Calculations on rhombohedral BiAlCa2O6 (R3, no. 146) with MACE-MPA-0 (machine-learned potential) yield a bulk modulus of 115 GPa.
With DFT (PBEsol), we obtain for rhombohedral W2Si3C5 (R3m, no. 160) a lowest optical phonon at the zone centre (negative if imaginary) of 58.64 cm⁻¹.
Calculations on Ba3Bi2 (P-3m1) with PET-OMAD-S (machine-learned potential) yield a formation energy of -0.9 eV/atom.
Calculations on rhombohedral ordered In0.25Ga0.5Al0.25P (R3m, no. 160) with r2SCAN meta-GGA (remark: without LO-TO splitting) yield a highest zone-center phonon of 448 cm-1.
With mBEEF, we obtain for tetragonal Ni2Co (I4/mmm, no. 139) ((001) plane strained biaxially by +1%) a calculated band gap of 0.0 eV.
With DFT (PBEsol), we obtain for tetragonal AlTiC2 (P4/mmm, no. 123) (remark: without LO-TO splitting) a highest zone-center phonon of 599 cm-1.
With DD-RSH-CAM, we obtain for Sc2InAlN4 (P2/m) (+1.2% uniaxial strain along [100]) a calculated smallest direct gap of 2.988 eV.
With PET-OMat-S (machine-learned potential), we obtain for orthorhombic Sc4AsP2Te (Cmmm, no. 65) a shear modulus (Hill average) of 53.49 GPa, a Young's modulus (Hill average) of 132.5 GPa, a Poisson's ratio (Hill average) of 0.239, a longitudinal speed of sound in a polycrystal of 5.944 km/s, a transverse speed of sound in a polycrystal of 3.482 km/s and an elastic Debye temperature of 417.2 K.
With AM05, we obtain for rock-salt zirconium nitride (Fm-3m, no. 225) ([001], [110] shear strain component = +6.75%) a lowest optical phonon at the zone centre (negative if imaginary) of 488.1 cm⁻¹.
With DFT (PBEsol), we obtain for half-Heusler CoMnTe (ε_[111] = +1.5%, uniaxial) a volume of 16 Å³/atom.
With MACE-MPA-0 (machine-learned potential), we obtain for rhombohedral ZnLaSbN (R3m, no. 160) a bulk modulus of 58 GPa.
Calculations on cubic Sc3CdN (Pm-3m, no. 221) with HSE06 hybrid DFT (remark: without LO-TO splitting) yield a highest zone-center phonon of 435 cm-1.
With mBEEF, we obtain for HfCuIn (P63mc) a density of states within about 0.2 eV of the Fermi level of 0.240 states/eV per atom.
Calculations on tetragonal SrClI (P4/nmm, no. 129) with r²SCAN+D3(BJ) yield a static dielectric constant of 10.
Calculations on orthorhombic antimony phosphate (Cmcm, no. 63) with HSE06+BSE yield a binding energy of the lowest direct exciton of 0.691 eV, an energy of the lowest bright exciton of 4.494 eV and a refractive index at 589 nm with excitons of 2.102.
With HSE06 hybrid DFT, we obtain for tetragonal CuSrGe (I4_1md, no. 109) a density of states within about 0.2 eV of the Fermi level of 0.391 states/eV per atom.
Calculations on orthorhombic IrPTe (Pmn2_1, no. 31) with r²SCAN-L yield a hole mass (harmonic mean over directions) of 0.291 m_e.
With HSE06 hybrid DFT, we obtain for tetragonal CdLi2I4 (P-42m, no. 111) a lowest optical phonon at the zone centre (negative if imaginary) of 40.21 cm⁻¹.
With HSE12s, we obtain for rhombohedral AuPtLaZn (R3m, no. 160) a density of states within about 0.2 eV of the Fermi level of 0.372 states/eV per atom and a mean Fermi velocity of 7.074 10⁵ m/s.
Calculations on tetragonal ordered BeGe0.5Si0.5P2 (I-4, no. 82) with GAM yield a formation energy of -0.1 eV/atom.
With rVV10, we obtain for trigonal ordered Si0.5Ge0.5BiSe3 (P31m, no. 157) a volume of 29 Å³/atom.
With rev-vdW-DF2, we obtain for rhombohedral BTe (R-3m, no. 166) a formation energy of 0.2 eV/atom.
Calculations on tetragonal AlWTi2 (P4/mmm, no. 123) with PET-OMAD-S (machine-learned potential) yield a shear modulus (Hill average) of 58.98 GPa, a Young's modulus (Hill average) of 154.9 GPa, an elastic constant C11 of 199.6 GPa, an elastic constant C12 of 127.9 GPa, an elastic constant C13 of 99.34 GPa and an elastic constant C33 of 194.6 GPa.
With r2SCAN meta-GGA, we obtain for rhombohedral NiFeLa2O6 (R-3, no. 148) (remark: doubtful; without LO-TO splitting) a highest zone-center phonon of 590 cm-1.
With DD-RSH-CAM, we obtain for tetragonal ZnRb2GeS4 (I-42m, no. 121) a calculated smallest direct gap of 4.937 eV.
With PET-OMat-S (machine-learned potential), we obtain for RbScGeBr5Cl (P1) a formation energy of -1.6 eV/atom.
Calculations on rhombohedral NaNCO (R3m, no. 160) with HSE06@PBE yield a calculated smallest direct gap of 6.132 eV.
Calculations on ZnPbAsSb (Cc) (on the lattice of ZnSnAsSb) with HSE06 hybrid DFT (remark: doubtful) yield a calculated smallest direct gap of 0.202 eV.
With HSEsol, we obtain for orthorhombic ordered Sn0.1Ge0.3Si0.6 (Imm2, no. 44) a calculated band gap of 0.6 eV.
Calculations on rhombohedral rubidium hexafluorobromate (R-3m, no. 166) with rMS-RPBEl yield a volume of 21 Å³/atom.
With SOGGA11, we obtain for orthorhombic ordered ZrTaAl0.75Ga0.25 (Amm2, no. 38) a formation energy of -0.3 eV/atom.
With r2SCAN meta-GGA, we obtain for orthorhombic ZrY2P3 (Fmmm, no. 69) a lattice constant a of 5.540 Å, a lattice constant b of 5.541 Å, a lattice constant c of 16.57 Å, a density of 4.725 g/cm³, a mean distance to the nearest neighbour of 2.719 Å and a mean distance from Y to its 6 nearest neighbours of 2.783 Å.